DFT results

CHCC(ads) on HfN(100) with Hf/N termination / rev-vdW-DF2 / net atoms-in-molecules (AIM) charge of the adsorbate: -1.59 e / adsorbate-induced work function change, one adsorbate per 1.03 nm²: 0.78 eV / highest unscaled harmonic adsorbate frequency ω_max: 2965 cm⁻¹
SiCH3 on the Sc/Si-terminated ScSi(010) surface (c < a < b setting) / rev-vdW-DF2 / net atoms-in-molecules (AIM) charge of the adsorbate: -0.83 e / adsorbate-induced work function change, one adsorbate per 1.16 nm²: 0.21 eV / highest unscaled harmonic adsorbate frequency ω_max: 2965 cm⁻¹
SiH2Cl adsorbate on CoSi2(111) (Si termination) precovered with acetylacetonate at 3.4 nm⁻², 1.49 nm² cell, acac: acetylacetonate / rev-vdW-DF2 (remark: the surface itself rearranges; the layer rearranges into a higher form than its reference, and a lower one may exist; the layer has a lower arrangement that the search missed) / net atoms-in-molecules (AIM) charge of the adsorbate: -0.29 e / adsorption-induced work function change: 0.35 eV / highest unscaled harmonic adsorbate frequency ω_max: 2204 cm⁻¹
NH2 adsorbed on the (211) surface of rhodium precovered with 1.7 hfac per nm², 1.78 nm² cell, hfac: hexafluoroacetylacetonate / rev-vdW-DF2 (remark: the layer has a lower arrangement that the search missed; the search may have missed a lower arrangement of the layer) / net atoms-in-molecules (AIM) charge of the adsorbate: -0.20 e / adsorption-induced work function change: -0.16 eV / highest unscaled harmonic adsorbate frequency ω_max: 3441 cm⁻¹
CH3NCH2 adsorbed on the Si-terminated TaSi2(10-12) surface precovered with 11.8 Si atoms/nm², supercell area of 1.53 nm² / rev-vdW-DF2 / net atoms-in-molecules (AIM) charge of the adsorbate: -1.30 e / adsorption-induced work function change: -0.43 eV / highest unscaled harmonic adsorbate frequency ω_max: 3002 cm⁻¹
CH3 adsorbed on Ni-terminated δ-Ni2Si(100) (axes b < a < c) precovered with 22.9 Ni per nm², supercell area of 1.05 nm² / rev-vdW-DF2 / net atoms-in-molecules (AIM) charge of the adsorbate: -0.23 e / adsorption-induced work function change: -0.19 eV / highest unscaled harmonic adsorbate frequency ω_max: 3014 cm⁻¹
CoH(PF3)4 adsorbed on Co/Si-terminated CoSi(100) precovered with 5.1 P per nm², 1.56 nm² cell / rev-vdW-DF2 / net atoms-in-molecules (AIM) charge of the adsorbate: -0.10 e / adsorption-induced work function change: -0.01 eV / highest unscaled harmonic adsorbate frequency ω_max: 1933 cm⁻¹
OH* on N(CH3)2-precovered Mo(321), 3.6 N(CH3)2 nm⁻², supercell area of 1.11 nm² / rev-vdW-DF2 / net atoms-in-molecules (AIM) charge of the adsorbate: -0.60 e / adsorption-induced work function change: 0.02 eV / highest unscaled harmonic adsorbate frequency ω_max: 3556 cm⁻¹
Me-amd adsorbed on Co(0001), Me-amd: N,N'-dimethylacetamidinate / rev-vdW-DF2 / net atoms-in-molecules (AIM) charge of the adsorbate: -0.47 e / adsorbate-induced work function change, one adsorbate per 0.85 nm²: -1.59 eV / highest unscaled harmonic adsorbate frequency ω_max: 3076 cm⁻¹
PH3 adsorbed on bare Ge(111), with adatoms and rest atoms (2×2), coverage 0.60 per nm², intact / r2SCAN+rVV10 / net QTAIM charge of the adsorbate: 0.00 e / adsorption-induced change in vacuum level, ΔE_vac: -0.12 eV
CH2CH adsorbed on the Ir (100) facet / rev-vdW-DF2 (remark: some starts fell apart, so it may be short-lived) / net atoms-in-molecules (AIM) charge of the adsorbate: -0.30 e / adsorbate-induced work function change, one adsorbate per 1.19 nm²: -0.47 eV / highest unscaled harmonic adsorbate frequency ω_max: 2979 cm⁻¹
CO adsorbed on Al/Ir-terminated IrAl(110) precovered with 4.9 I per nm², 1.02 nm² cell / rev-vdW-DF2 / net atoms-in-molecules (AIM) charge of the adsorbate: -0.20 e / adsorption-induced work function change: 0.24 eV / highest unscaled harmonic adsorbate frequency ω_max: 1983 cm⁻¹
H* on Si-terminated Mo3Si(110) with Cl preadsorbed at a coverage of 8.9 nm⁻², supercell area of 1.35 nm² / rev-vdW-DF2 / net atoms-in-molecules (AIM) charge of the adsorbate: -0.36 e / adsorption-induced work function change: -0.08 eV / highest unscaled harmonic adsorbate frequency ω_max: 1222 cm⁻¹
dmap adsorbed on Ni/Si-terminated NiSi(111) precovered with 13.0 Si per nm², 1.54 nm² cell, dmap: 1-dimethylamino-2-propoxide / rev-vdW-DF2 (remark: the search may have missed a lower arrangement of the layer) / net atoms-in-molecules (AIM) charge of the adsorbate: -0.79 e / adsorption-induced work function change: -1.20 eV / highest unscaled harmonic adsorbate frequency ω_max: 3040 cm⁻¹
NF3 on W(110) precovered with 0.5 ML O in threefold hollow sites, (2×1) cell, intact molecule, surface coverage 0.88 nm^-2 / r2SCAN+rVV10 (remark: at best metastable, as a reacted form is lower in r2SCAN+rVV10) / net QTAIM charge of the adsorbate: -0.02 e / work function change upon adsorption: -0.17 eV
SiH3(NMe2) adsorbed on bare monoclinic WO3(001), coverage 0.92 per nm², intact / r2SCAN+rVV10 (remark: at best metastable, as a reacted form is lower in r2SCAN+rVV10) / net QTAIM charge of the adsorbate: 0.14 e / adsorption-induced change in vacuum level, ΔE_vac: -0.60 eV